DFT results

Within PET-OMAD-S (machine-learned potential), monoclinic Ge2PdPt3Si2 (space group Pm) (under uniaxial strain of -0.8% in the [100] direction) is found to have an E_strained − E_unstrained of 0.362 meV atom⁻¹ and a uniaxial normal stress (compression negative) of -0.944 GPa.
A two-dimensional crystal of HfS2Se2Zr (biaxially strained in plane by -1.5%) was studied in SevenNet-l3i5 (machine-learned potential), where its E_strained − E_unstrained equals 4.679 meV atom⁻¹ and its avg. in-plane σ_2D (tension > 0) equals -1.284 N/m.
Within GGA-PBE, orthorhombic MgO2Zn (space group Pmn21) (uniaxial ε_[010] = -3%, ε_⊥ = 0) is found to have an E_strained − E_unstrained of 6.815 meV atom⁻¹ and a uniaxial normal stress (compression negative) of -5.647 GPa.
Within vdW-DF-cx, orthorhombic AgAuHg2 (space group Pmm2) (-2.25% (001) biaxial strain) (remark: doubtful: it includes the strain energy of another functional's geometry) is found to have an E_strained − E_unstrained of 8.781 meV atom⁻¹.
Within DFT-LDA, hexagonal Cu3Sn (space group P63/mmc) (-2% (0001) biaxial strain) (remark: doubtful) is found to have an E_strained − E_unstrained of 6.990 meV atom⁻¹.
Sn3Ge7 (space group R3m) (+0.75% biaxial strain in the (0001) plane) was studied in PET-OMat-S (machine-learned potential), where its E_strained − E_unstrained equals 0.944 meV atom⁻¹ and its avg. in-plane stress (+ = tension) equals 0.716 GPa.
Within r²SCAN, orthorhombic GeS3SeSn (space group Ima2) (+3% (001) biaxial strain) is found to have an E_strained − E_unstrained of 12.03 meV atom⁻¹ and an avg. in-plane stress (+ = tension) of 2.823 GPa.
Within SevenNet-0 (machine-learned potential), a two-dimensional crystal of NbS2Se2W (biaxially strained in plane by +0.75%) is found to have an E_strained − E_unstrained of 1.317 meV atom⁻¹ and an avg. in-plane σ_2D (tension > 0) of 0.860 N/m.